Computed values

## Al2PSb [P-4m2], -2.4% uniaxial strain along [100]
PBE results
strain energy per atom: 4.718 meV per atom
σ_uniaxial (tensile > 0): -2.469 GPa

## wurtzite indium phosphide [P63mc, No. 186], uniaxial strain ε = +1.6% along [1-100]
SevenNet-l3i5 (machine-learned potential) results
strain energy per atom: 1.913 meV per atom
σ_uniaxial (tensile > 0): 1.424 GPa

## orthorhombic CoCu2Al [Immm, No. 71], +1.5% biaxial strain in (001), no Poisson relaxation
PBEsol results
remark: doubtful
strain energy per atom: 6.416 meV per atom

## InGaAl2N4 [I-4], +2.4% uniaxial strain along [100]
PET-MAD-S 1.6 (machine-learned potential) results
strain energy per atom: 3.627 meV per atom
σ_uniaxial (tensile > 0): 4.283 GPa

## tetragonal CeMo2CSi2 [P4/mmm, No. 123], (110)-plane biaxial strain: +1.5%
PBEsol results
strain energy per atom: 6.022 meV per atom
mean biaxial stress (tension positive): 4.477 GPa

## akimotoite (MgSiO3) [R-3], -3% biaxial strain in the (0001) plane, other dimensions held
PBEsol results
strain energy per atom: 30.29 meV per atom
mean biaxial stress (tension positive): -19.15 GPa

## SiGe3 [P3m1], -1.5% biaxial strain in the (0001) plane
PBEsol results
strain energy per atom: 6.113 meV per atom
mean biaxial stress (tension positive): -2.976 GPa

## rhombohedral Hf3Si3N8 [R3, No. 146], ε = +1.5% along [1-100], all other strain components zero
PBEsol results
strain energy per atom: 1.730 meV per atom
σ_uniaxial (tensile > 0): 3.308 GPa

## rhombohedral SnSi4Ge5 [R3m, No. 160], -1.5% biaxial strain in (10-10), no Poisson relaxation
PET-OMat-S (machine-learned potential) results
strain energy per atom: 5.497 meV per atom
mean biaxial stress (tension positive): -2.613 GPa

## delta-AuSn [P63/mmc, No. 194], (10-10)-plane biaxial strain: +3%
r2SCAN results
remark: doubtful
strain energy per atom: 9.306 meV per atom

## monoclinic SnSiGe2 [Pm, No. 6], (100)-plane biaxial strain: -0.75%
SevenNet-0 (machine-learned potential) results
strain energy per atom: 0.580 meV per atom
mean biaxial stress (tension positive): -0.486 GPa

## orthorhombic SnSi3O8 [Immm, No. 71], +3% biaxial strain in (010), no Poisson relaxation
rigid-ion Morse (force field) results
strain energy per atom: 31.08 meV per atom
mean biaxial stress (tension positive): 16.69 GPa

## orthorhombic CoFe2 [Fmmm, No. 69], -3% biaxial strain in (001), no Poisson relaxation
MACE-MPA-0 (machine-learned potential) results
strain energy per atom: 35.07 meV per atom
mean biaxial stress (tension positive): -16.82 GPa

## trigonal GeBi2Sb2Te7 [P3m1, No. 156], shear strain of +2.25% between the [1-100] and [0001] directions
rev-vdW-DF2 results
strain energy per atom: 1.680 meV per atom
τ: 0.753 GPa

## AlI3 (aluminum iodide), atomically thin sheet, biaxial strain ε_∥ = +1%
PBE results
strain energy per atom: 1.003 meV per atom
mean in-plane 2D stress (positive = tensile): 0.332 N/m

## monoclinic Al8As7Sb [Pm, No. 6], uniaxial strain ε = -2.4% along [010]
r2SCAN results
strain energy per atom: 5.123 meV per atom
σ_uniaxial (tensile > 0): -2.906 GPa